Calculated properties

Formula, Symmetry, Case, Method, Remark, Result
Y2ScNi, Pnma, -, r2SCAN, -, theoretical density 4.78 g/cm^3; formation energy ΔEcp relative to the most competing phases 35 meV per atom; atomisation energy per atom 4.43 eV/atom; Fermi-level density of states 1.11 per eV per atom
CoTh3Te2, Cmcm, (010) surface, r2SCAN, "on the Th side of (010), next to Th", r2SCAN E_act for H2_ads dissociation 0.03 eV; DFT-r2SCAN transition-state energy for bond cleavage in H2 -0.07 eV